Simulation summary

SOGGA gives NiCuAl2 (R3m) (remark: doubtful: it includes the strain energy of another functional's geometry) a ΔEf of -0.10 eV per atom. rev-vdW-DF2 predicts that a sheet of Hf2Zr2S5Te3 (#6) (1L) (remark: doubtful: it includes the strain energy of another functional's geometry) has a ΔEf of -1.35 eV per atom. DFT-LDA predicts that γ-TaNO has a ΔEf of -2.42 eV per atom. DFT-LDA gives MgCd2HgTe4 (#82) (remark: doubtful: it includes the strain energy of another functional's geometry) a ΔEf of -0.42 eV per atom.